At the r2SCAN level, cubic zirconia (remark: without LO-TO splitting) shows a maximum zone-center phonon frequency (no LO-TO splitting) of 574 cm-1. In the lab, ZrO2 (monoclinic, P21/c) shows a highest zone-centre phonon of 757 cm⁻¹ (highest Raman-active mode, Raman spectroscopy).

At the r2SCAN level, Cs3LuBr6 [#225] shows a mean atomic volume of 45.6 Å3/atom.